Simulation summary

r2SCAN molecular dynamics gives the recoil ejection of F from the surface of hydroxylated monoclinic HfO2(001), with 7.6 bridging OH per nm², then modified (OH replaced by F: 0.9 per nm²) (kick along the outward normal to the F atom, which has 2 F-Hf bonds to the surface and lies 0.60 Å below the highest atom, 1.06 nm² cell at 0 K) (remark: not checked against measurements; the fragment may still share charge with the slab where its flight was stopped) a threshold recoil energy of 9.03 eV and a ratio of the threshold recoil energy to the frozen-atom removal energy of 1.23. r2SCAN molecular dynamics predicts that the recoil ejection of F from the surface of H-terminated Si(110) (initially one H per surface Si) with 2.4 H atoms per nm² replaced by F (kick along the outward normal to the F atom, which has 1 F-Si bond to the surface and is outermost, 1.25 nm² cell at 0 K) (remark: this method missed its lab check on differences between elements' cohesive energies) has a threshold recoil energy of 6.93 eV and a ratio of the threshold recoil energy to the frozen-atom removal energy of 1.20. r2SCAN molecular dynamics gives the recoil ejection of H from the surface of (110) surface of GaAs with one OH bonded to each surface Ga and one H bonded to each surface As (kick along the outward normal to the H atom, which has 1 H-O bond to the surface and is outermost, 1.35 nm² cell at 0 K) (remark: not checked against measurements; a weaker kick sends it skimming sideways, and might free it in the end) a threshold recoil energy of 6.03 eV and a ratio of the threshold recoil energy to the frozen-atom removal energy of 1.18. r2SCAN molecular dynamics gives the recoil ejection of TiO from the surface of O-modified TiN(100) (N → 2 O, 1.4 per nm²), initially bare (kick along the outward normal to the group TiO as a whole with ligands that it shared with its neighbours, which has 4 Ti-N and 4 O-Ti bonds to the surface and whose Ti lies 2.24 Å below the highest atom, 0.71 nm² cell at 0 K) (remark: not checked against measurements; may be off, as the trajectory didn't conserve energy well; the threshold for a recoil of one of its atoms alone could be quite different) a threshold recoil energy of 12.1 eV and a ratio of the threshold recoil energy to the frozen-atom removal energy of 0.92.